1. Ru(Me-amd)2(CO)2 adsorbed on Ru(0001) precovered with 12.6 Si per nm², 1.59 nm² cell, Me-amd: N,N'-dimethylacetamidinate: rev-vdW-DF2 (remark: this method missed its lab check on clean surfaces; the surface itself rearranges; an adsorbed state may be short-lived; the layer has a lower arrangement that the search missed; the search may have missed a lower arrangement of the layer; it binds differently on the clean surface) change in adsorption energy from the clean surface (positive if weaker) 2.75 eV
2. gaseous AlC6H17N2, the monomer of Al2(C4H11N2)2(Me)4 (C4H11N2 has SMILES CC(C)(C)N[NH-]), from the crystal with space group Pca21, 4 formula units per primitive cell, hypothetical packing copied from the Ga analogue, an ordered model of a disordered crystal: rev-vdW-DF2 dipole moment 2.86 D